Simulation summary

| compound | symmetry | case | theory | mean radial displacement of the defect's first coordination shell (positive outward) [angstrom] | largest atomic shift in the host crystal [angstrom] |
|---|---|---|---|---|---|
| YCuAl | P-62m | neutral Cu vacancy (next to 6 Al and 3 Y), 27-atom cell | DFT (r2SCAN) | -0.008 | 0.058 |
| In$_6$AsSb$_5$ | P4mm | neutral vacant indium site (next to 2 In and 4 Sb), supercell size: 24 atoms | DFT (PBEsol) | -0.431 | 1.169 |
| CaRuB | P4/nmm | neutral vacant ruthenium site, supercell size: 24 atoms | DFT (r2SCAN) | 0.098 | 0.179 |
| PrRu2Ge2 | I4/mmm | neutral Ru vacancy, 25-atom cell | DFT (PBEsol) | -0.234 | 0.241 |
| Ca6NiAs2 | P-62m | neutral Ca vacancy (11-fold site), 27-atom cell | DFT (r2SCAN) | -0.059 | 0.604 |
| Y$_8$NSe$_3$S$_3$ | R-3m | neutral antisite sulfur on the selenium sublattice, supercell size: 30 atoms | DFT (r2SCAN) | -0.070 | 0.083 |
| MgScCrS4 | Imma | neutral Sc-on-Mg antisite, 28-atom cell | DFT (r2SCAN) | -0.004 | 0.041 |
| UCdO$_4$ | Cmmm | neutral antisite uranium on the cadmium sublattice, supercell size: 24 atoms | DFT (PBEsol) | -0.157 | 0.167 |
| BaSr$_3$Pd | I4mm | neutral vacant strontium site (9-fold site), supercell size: 25 atoms | DFT (r2SCAN) | -0.068 | 0.429 |
| Ga$_5$NP$_2$As$_2$ | Imm2 | neutral vacant gallium site (next to 1 As and 3 P), supercell size: 30 atoms | DFT (r2SCAN) | -0.560 | 2.079 |
| Mg$_6$ZnGa | C2/m | neutral antisite magnesium on the zinc sublattice, supercell size: 32 atoms | DFT (r2SCAN) | 0.077 | 0.171 |
| CuH$_3$NCl | I2$_1$3 | neutral vacant copper site, supercell size: 48 atoms | DFT (r2SCAN) | -0.153 | 0.250 |
| LaRh$_2$P$_2$ | P3$_2$21 | neutral antisite phosphorus on the rhodium sublattice (site 2 of 2), supercell size: 30 atoms | DFT (r2SCAN) | -0.051 | 0.144 |
| LiMnAsO$_5$ | P-1 | neutral antisite arsenic on the manganese sublattice (site 1 of 2), supercell size: 32 atoms | DFT (r2SCAN) | -0.043 | 0.101 |
| Mg2ScPd3 | P4/mmm | neutral Pd vacancy (next to 4 Mg, 6 Pd and 4 Sc), 24-atom cell | DFT (r2SCAN) | -0.007 | 0.084 |
| Nb6NiCu | I4/mmm | neutral Cu vacancy, 32-atom cell | DFT (r2SCAN) | -0.024 | 0.052 |